First-principles data

Within DFT (r2SCAN), the 11 O atoms (those within 4 Å of the defect) at interstitial H (charge -1; as H on metal; nearest metals Ga at 1.6 Å, Zn at 1.9 Å, Zn at 2.6 Å, Ga at 2.7 Å and Ga at 3.1 Å) in amorphous In-Ga-Zn oxide (In:Ga:Zn = 1:3:6) (remark: not checked against measurements; a learned potential made the glass; usually not the lowest form at this charge; without the cell's charged background, about 0.2 eV higher per unit of positive charge) is found to have an average initial-state O 1s BE shift vs. the same atoms in the defect-free cell of -0.17 eV.
Within PBEsol ΔSCF on r²SCAN+rVV10 geometries, a surface N atom (bonded to 3 Ga, and to C of the adsorbate; level with the adsorbate-free surface's top heavy atom) beside intact adsorbed acetic acid on clean GaN(101̄0) (coverage 1.01 per nm²) (remark: its lab check passed, but had no case like this; at best metastable, as a reacted form is lower) is found to have a binding energy Eb of the nitrogen 1s level with respect to the vacuum level of the surface without adsorbates (calibrated to one measured line) of 402.22 eV and a ΔEB(N 1s) relative to the substrate line of 0.14 eV.
The reaction [CHO2]* + MoCl5 → Cl* + [CHO2]MoCl4* at a full inhibitor layer of HCOOH (bound by HCOOH + OH* → CHO2* + H2O; 4.5 per nm²) on amorphous Al₂O₃ surface bearing 7.2 OH groups per nm² (1.11 nm² cell) was studied in HSE06-D3(BJ)//r²SCAN+rVV10 (remark: not checked against measurements; an unconfirmed saddle; one patch of a glass that a learned potential made; the slab has a lower form), where its TS energy relative to separated reactants equals -0.20 eV and its transition-state energy relative to the adsorbed state equals 1.27 eV.
Substitutional W on the Si site (W_Si) in zinc-blende silicon carbide (in its lowest form at each charge) was studied in DD-r²SCAN (remark: not checked against measurements), where its Ω_rel at q = 0 equals 8.1 Å3, its biaxial strain coefficient of the formation energy, (001) plane, tensile strain positive, charge state q = 0 equals -160 meV/% and its strain derivative of the defect formation energy under uniaxial tension along [110], charge state 0 equals -85 meV/%.
The reaction O-H* + MoCl5 → O-MoCl4* + HCl at a full inhibitor layer of 2,2,6,6-tetramethyl-3,5-heptanedione (enol) (bound by Hthd + OH* → C11H19O2* + H2O; 1.4 per nm²), less one molecule per cell, on amorphous SiO2 with 4.1 OH per nm² (1.45 nm² cell, gas at 10 Pa) was studied in transition-state theory on rev-vdW-DF2//r²SCAN+rVV10 (remark: not checked against measurements; from a constrained structure, not a true saddle; one patch of a glass that a learned potential made; the products lie above the transition state; the slab has a lower form; with estimated vibrations), where its log10(r_net / s⁻¹) per site at 250 °C, competing reactions neglected equals 4.0, its log10(r_net / s⁻¹) per site at 400 °C, competing reactions neglected equals 3.6 and its log10(r_net / s⁻¹) per site at 550 °C, competing reactions neglected equals 3.1.
Within a collision-limit estimate on ωB97M-V//PBE0-D3(BJ), the gas-phase reaction B(NMe2)(OiPr)2 → B(NMe2)(OiPr) + OiPr (remark: not checked against measurements) is found to have a log10 of the upper limit to the high-pressure-limit rate constant (s⁻¹) at 200 °C of -38.7, a log10 of the upper limit to the high-pressure-limit rate constant (s⁻¹) at 300 °C of -28.2 and a log10 of the upper limit to the high-pressure-limit rate constant (s⁻¹) at 400 °C of -20.9.
The reaction [C8H10N]* + HfCp(NMe2)3 → NMe2* + [C8H10N]Hf(C5H5)(NMe2)2* (HfCp(NMe2)3 = (cyclopentadienyl)tris(dimethylamido)hafnium) at a full inhibitor layer of N,N-dimethylaniline (bound by PhNMe2 → C8H10N* + ½ H2; 1.9 per nm²) on Ru(0001) (clean surface) (1.57 nm² cell, gas at 10 Pa) was studied in transition-state theory on optB88-vdW//r²SCAN+rVV10 (remark: not checked against measurements; from a constrained structure, not a true saddle; the final products' energy is unknown; with estimated vibrations), where its log10(r_net / s⁻¹) per site at 150 °C, competing reactions neglected equals -58.7, its log10(r_net / s⁻¹) per site at 250 °C, competing reactions neglected equals -48.8 and its log10(r_net / s⁻¹) per site at 350 °C, competing reactions neglected equals -42.1.
Within HISS, nitrogen substituting for oxygen in amorphous InGaZnO₄ with a low density of 5.24 g/cm³ (at an O site originally bonded to Ga at 1.82 Å, Ga at 1.89 Å, Zn at 2.03 Å) (remark: a learned potential made the glass; not checked against measurements, and a related check on crystals missed; a single hole may be bound too weakly; one site in one model) is found to have a (+/0) defect level below the bottom of the conduction band of 2.13 eV, a (0/−) defect level below the bottom of the conduction band of 0.91 eV, a (+/0) defect level above the top of the valence band of 1.09 eV and a (0/−) defect level above the top of the valence band of 2.32 eV.
Within RPBE//rev-vdW-DF2, the reaction Rh(EtCp)(CO)2(g) + 41/2 H2O2(g) → Rh(s) + 9 CO2(g) + 25 H2O(g) (remark: this method missed its lab check, putting depositions too far uphill) is found to have a ΔEel for the reaction of -65.48 eV, a Gibbs reaction energy at 200 °C, all gases at 1 bar each of -73.73 eV, a Gibbs reaction energy at 300 °C, all gases at 1 bar each of -75.36 eV and a Gibbs reaction energy at 400 °C, all gases at 1 bar each of -76.94 eV.
Within PBE0-D3(BJ)//ωB97X-D3(BJ), gaseous RuI(CO)4 (name: tetracarbonyliodoruthenium) (remark: not checked against measurements; probably a little low, as the bonds to iodine come out too short) is found to have an EA_v of 2.27 eV and a vertical detachment energy of the anion of 3.24 eV.
Within HSE06 ΔSCF on r²SCAN+rVV10 geometries, a surface O atom (bonded to 2 Hf; 0.5 Å below the surface's top heavy atom; one of 2 alike) of pristine surface of amorphous HfO₂ (remark: its lab check passed, but had no case like this; one small patch, and a learned potential made the glass) is found to have a binding energy Eb of the oxygen 1s level with respect to the vacuum level on a scale anchored to one measured peak of 534.52 eV and a ΔEB(O 1s) relative to the substrate line of -1.10 eV.
substitutional Ni on Sc sites at the Σ5 (210)[001] STGB in L1₂ Al₃Sc (0.89 solute atoms per nm²) was studied in RPBE (remark: not checked against measurements), where its segregation energy from the same sort of site in bulk Al₃Sc (negative if bound) at the most stable site equals -1.01 eV.
The recoil ejection of SiF from the surface of Si(100)-(2×1) surface with all dimers doubly occupied by F (one per dimer atom) (kick along the outward normal to the group SiF as a whole, which has 3 Si-Si bonds to the surface and whose Si lies 1.51 Å below the highest atom, 1.18 nm² cell at 0 K, one trajectory after a recoil of 8.553 eV) was studied in r²SCAN molecular dynamics, where its SiF restoring force (t = 101.93 fs) equals 0.59 eV/Å and its SiF restoring force (t = 124.7 fs) equals 0.40 eV/Å.
Within r²SCAN+rVV10//rev-vdW-DF2, solid Zn2(C6H14NO)2(Et)2 (C6H14NO has SMILES CC([O-])CCN(C)C) (molecular crystal, space group P-1, 2 formula units per primitive cell) (remark: the same calculation in rev-vdW-DF2 missed its lab check on differences between like compounds; melting and decomposition are ignored; the volume may be wrong, to judge by measurements) is found to have a decimal logarithm of the saturated vapour pressure in Pa at 25 °C of -6.4, a decimal logarithm of the saturated vapour pressure in Pa at 125 °C of -0.3, a decimal logarithm of the saturated vapour pressure in Pa at 175 °C of 1.8, a decimal logarithm of the saturated vapour pressure in Pa at 225 °C of 3.4 and a sublimation temperature at 1 Torr vapor pressure of 459 K.
single Hf adatom on a freestanding 1T-HfSe₂ monolayer was studied in r²SCAN+rVV10 (remark: such values missed their lab check), where its (0/−) defect level above the top of the valence band equals 0.92 eV, its (0/−) defect level below the bottom of the conduction band equals 0.03 eV and its defect level ε(0/-1) with respect to the vacuum level equals -4.98 eV.
Within r²SCAN-D4//ωB97X-D3(BJ), the reaction CClBr₂(g) → CBr₂(g) + Cl(g) (remark: not checked against measurements) is found to have a dissociation energy at 0 K of 3.11 eV.
A free-standing [100] NW (diameter 0.84 nm) of rhodium silicide in P2₁3 (20 atoms per repeat, as Rh10Si10, 300 K, current along the wire) was studied in RPBE on rescaled r²SCAN geometries (remark: not checked against measurements), where its ballistic Landauer conductance equals 2.41 G₀, its ballistic conductance per unit cross-sectional area equals 0.332 ×10¹⁵ S/m², its specific ballistic conductance (G/A) divided by its bulk value equals 3.26 and its fraction of bulk conductivity at the same constant scattering time equals 2.47.
Within transition-state theory on r²SCAN+rVV10, the reaction Mo(NtBu)2(NMe2)2 → Mo(NtBu)2(NMe2)* + NMe2* (Mo(NtBu)2(NMe2)2 = bis(tert-butylimido)bis(dimethylamido)molybdenum) on clean (001) surface of C54-TiSi₂ (1.57 nm² cell, gas at 10 Pa) (remark: this method missed its lab check on sticking probabilities; an upper limit; includes a rearrangement of the surface; no saddle was found; other bonds change too; the adsorbed molecule has a nearly broken bond; the slab has a lower form) is found to have a log10(r_net / s⁻¹) per site at 150 °C, competing reactions neglected of 4.2, a log10(r_net / s⁻¹) per site at 250 °C, competing reactions neglected of 4.1, a log10(r_net / s⁻¹) per site at 350 °C, competing reactions neglected of 4.1 and a log10(r_net / s⁻¹) per site at 450 °C, competing reactions neglected of 4.0.
orthorhombic (oIII, Pca2_1) HfO₂ with 1.56% of its oxygen sites left vacant without charge compensation (clamped to the polar phase's (001) plane at -2% biaxial strain, in its own lowest orientation, Hf32O63 cell) was studied in DFT (r2SCAN) (remark: not checked against measurements), where its shortest pseudocubic lattice parameter equals 4.929 Å, its bpc (apc ≤ bpc ≤ cpc) equals 5.140 Å and its longest pseudocubic lattice parameter equals 5.260 Å.
Within DFT (PBEsol), 6.25 cat.% Y-doped monoclinic (P21/c) HfO₂ with charge-compensating vacancies on 1.56% of the oxygen sites and the dopants filling consecutive cation planes perpendicular to the c axis of the polar phase (stress-free, Hf30Y2O63 cell) (remark: not checked against measurements) is found to have a mean high-frequency relative permittivity of 4.87.
the reaction ZrCl2* → ZrCl* + Cl* on Si-terminated ZrSi2(021) (axes c < a < b) was studied in optB88-vdW//rev-vdW-DF2 (remark: this method puts whole depositions too far uphill), where its surface reaction energy ΔE, each adsorbate in its own cell equals 0.09 eV.
the Si vacancy on Ni/Si-terminated δ-Ni2Si(001) (ideal cut, lowest-energy termination) was studied in DFT (PBEsol) (remark: not checked against measurements; its lowest form is Si vacancy plus Ni vacancy plus Ni adatom; a lower form of the defect may exist; may not be converged with the cell's size; this ideal face wouldn't be stable in equilibrium), where its effective formation energy, measured from the perfectly stoichiometric bulk crystal at 300 °C equals 0.10 eV.
Within hybrid DFT (HSE06), N on O's site in amorphous In-Ga-Zn oxide (In:Ga:Zn = 4:2:3) (at an O site originally bonded to Zn at 1.90 Å, In at 2.05 Å, In at 2.19 Å, Fermi level at the conduction band minimum, against ½N2 and ½O2) (remark: a learned potential made the glass; not checked against measurements, and a related check on crystals missed; a single hole may be bound too weakly; one site in one model; may include the glass's own relaxation) is found to have a defect formation energy E^f[X^q] for q = 0 of 4.57 eV.
Within DFT (r2SCAN), C interstitial at the asymmetric Σ33 (2̄ 1̄3 5)/(3̄ 3̄ 2) grain boundary in bcc Mo (misorientation angle 33.6°) (site ranked 48 of 76 from the most stable by a learned potential, 0.72 solute atoms per nm²) (remark: not checked against measurements) is found to have a solute segregation energy with respect to the most stable solute site in bulk Mo (negative for attraction) of -0.64 eV.